Calculated properties

DFT-HSE06 gives HgSnF8 (Cmmm) a theoretical minimum vertical gap between the valence and conduction bands of 3.15 eV.
a study of an altermagnet's splitting in HSE06 (with r2SCAN+U's k-mesh correction) predicts that Sr2Fe2O5 (Pnma) (remark: from a coarse k-mesh) has an average altermagnetic splitting ⟨ΔE⟩ from HSE06 of 0.012 eV.
r2SCAN+rVV10 predicts that RbBiP2S6 (P21) has a magnetic moment of 0.00 μB/atom.
As measured, CsAu (CsCl type, Pm-3m) has a density of 7.065 g/cm³. DFT-r2SCAN gives caesium auride (Fm-3m) a mass density of 5.69 g/cm³, a decomposition energy (negative if stable) of 64 meV/atom and an E_coh of 2.35 eV per atom.
In the lab, CaO2H2 (P-3m1) shows a formation enthalpy of -986.09 kJ/mol (single crystal, 298.15 K, solution calorimetry). DFT-PBE gives CaO2H2 (P21/c) an E_form of -1.85 eV per atom.
DFT-r2SCAN predicts that KBa2FeO3 (P4mm) has an E_form of -2.05 eV per atom.
DFT-PBE predicts that ScTa3N4 (P63/mmc) has a G of 216.5 GPa and a modulus of elasticity in tension of 525 GPa.
DFT-PBE gives Hf3Ta2Si3 (P63/mcm) a theoretical Eg of 0.00 eV.
DFT-r2SCAN predicts that SrRh4As3 (P4/mmm) has an E_form of -0.76 eV per atom.
As measured, YBr3 (FeCl3 type, R-3) has a density of 3.95 g/cm³. r2SCAN+D4 predicts that yttrium tribromide (P63/mmc) has a mass density of 1.89 g/cm³ and a decomposition energy (negative if stable) of 130 meV/atom.
DFT-r2SCAN predicts that CsCrO2 (I-42d) has a mass density of 4.97 g/cm³, a decomposition energy (negative if stable) of 141 meV/atom and an E_coh of 4.35 eV per atom.
DFT-r2SCAN predicts that K2CoAs2 (Amm2) has a theoretical Eg of 0.34 eV.
DFT-PBE gives NaLiGeO3 (C2) a mass density of 3.20 g/cm³, a decomposition energy (negative if stable) of 36 meV/atom and an E_coh of 4.47 eV per atom.
r2SCANh predicts that cubic double perovskite Sr2AlSbO6 has a magnetic moment of 0.00 μB/atom.
r2SCAN+rVV10 predicts that Rb2Sb4S7 (P21/c) has a magnetic moment of 0.00 μB/atom.
r2SCAN+U gives MnFeO2 (C2/m) a mass density of 5.57 g/cm³.
DFT-PBE gives UFe2P2 (I4/mmm) a max. atomic moment of 1.34 μ_B, a volume magnetization μ0M of 0.00 T, an absolute value of the spin polarization at EF of 0.0 % and an energy advantage of parallel spin alignment over the best alternative arrangement of -27 meV per magnetic atom.
DFT-r2SCAN predicts that K2Fe2PdO5 (R32) has a volume per atom of 15.4 Å³ per atom.
DFT-r2SCAN predicts that DyRh4In3 (I4/mmm) (remark: 4f moments left out) has a magnetic moment of 0.00 μB/atom.
DFT-r2SCAN gives Ca3Ni5Ga (Imma) an E_form of -0.20 eV per atom.
DFT-r2SCAN predicts that AgSnF8 (C2) has a volume per atom of 13.4 Å³ per atom.
r2SCAN+rVV10 predicts that KCu3O4 (P4/mmm) has a bulk modulus of 68 GPa.
r2SCAN+rVV10 gives CsMgFeTe3 (Cmcm) a volume per atom of 33.8 Å³ per atom.
r2SCAN+rVV10 gives Tl2Cd3Se4 (C2/c) an E_form of -0.61 eV per atom.